r2SCAN+rVV10 gives a free-standing (001) film of 4 cation layers cut from monoclinic (P21/c) Hf0.5Zr0.5O2 (Hf and Zr in alternate planes, with 2 H2O taken up on each face per 27 Å² cell) (remark: not checked against measurements; sensitive to the arrangement of H; the k-mesh can miss a band edge) an ionisation potential referenced to the higher of the two faces' vacuum levels of 6.55 eV, an ionisation energy on the lower-vacuum-level side of 6.37 eV, a χ (face with higher E_vac) of 2.09 eV, an electron affinity E_ea of the termination with the lower vacuum energy of 1.91 eV and a theoretical band-gap energy (counting any surface states) of 4.46 eV.

HSE06 on r2SCAN+rVV10 geometries predicts that a free-standing (100) film of 8 cation layers cut from tetragonal (P42/nmc) ZrO2 (indexed on a 3.6 × 3.6 × 5.2 Å cell, at +1.5% biaxial strain, bare) (remark: not checked against measurements; it may have no barrier to the lower form; only metastable; the k-mesh can miss a band edge) has an E_vac − E_VBM averaged over both surfaces of 6.91 eV, an electron affinity averaged over both surfaces of 2.11 eV and a theoretical band-gap energy (counting any surface states) of 4.80 eV.

one-shot HSE06 on r2SCAN+rVV10 orbitals and geometries gives a polar o-phase (Pca21) HfO2 (011) film with 8 layers of metal ions and vacuum on both sides (polar axis: c, surface substitution: one O by 2 Cl, substitutions per face: 1, cell area: 37 Å²) (remark: not checked against measurements; it may have no barrier to the lower form; only metastable; the k-mesh can miss a band edge) a surface ionization energy at the positive end of the polarization of 7.63 eV, an ionisation potential at the negatively polarised face of 9.01 eV, an E_vac − E_CBM at the positive polar face of 3.29 eV, an electron affinity (negative polarization face) of 4.68 eV and a theoretical band-gap energy (counting any surface states) of 4.34 eV.